First-principles data

- Ni4TiSiO8 in F-43m: PBEsol magnetization M 0.6 μB/atom
- GeSi3(010) surface in Imm2, film thickness: 6.4 Å, termination: H: HSE06@PBE ionization energy 5.0 eV
- Cs2Cu2TiSe4 in P42/mcm, Mn substituting for Cu, 1 in 8: PBEsol cell spin magnetic moment 4 μB, highest spin moment of any atom 3.565 μB
- niobium tungsten vanadium oxide Nb2WVO8 in Cmm2, (010) face, 3.4-Å-thick slab: PBEsol (remark: not the ground state) N(EF) 0.404 states/eV per atom, spin polarisation near the Fermi level 47.22 %, highest spin moment of any atom 1.769 μB
- indium aluminum oxide InAlO3 in R32: PBEsol a 5.189 angstrom, c-axis length 13.61 angstrom, volumetric mass density 5.961 g/cm³, avg. NN distance rNN 1.973 angstrom, average distance d_avg from In to the 6 nearest atoms 2.179 angstrom
- Li2AuGe in F-43m, neutral Li vacancy (next to 4 Au and 4 Li), 32-atom cell, from the pure elements: LAK (remark: doubtful: it includes the strain energy of another functional's geometry) formation energy 1.0 eV
- BaSr3S6 in Imm2: PBEsol (remark: doubtful) me* 0.58 m₀
- Na2MnCl4 in Pbam: PBE+U highest spin moment of any atom 4.636 μB
- niobium(V) oxide(010) surface in Pmmn, 19.3-Å-thick slab: PW91 (remark: doubtful: it includes the strain energy of another functional's geometry) surface energy 0.6 J m-2
- intermetallic LaFeNi4 in P-6m2, Co substituting for Ni (Co_{Ni}) (6-fold site), 12.5% Co-doped: MS2 DOS within ~0.4 eV of EF 0.819 states/eV per atom, spin polarisation near the Fermi level -55.44 %, cell spin magnetic moment 9.398 μB, highest spin moment of any atom 2.769 μB
- cadmium zinc oxide CdZn2O3 in P3m1, N substituting for O (N_{O}) (next to 4 Zn), 8.33% N-doped: PBE cell spin magnetic moment 0.995 μB, highest spin moment of any atom 0.349 μB
- C2NTa6 in P312: PET-MAD-S 1.6 (machine-learned potential) ΔEf -0.8 eV/atom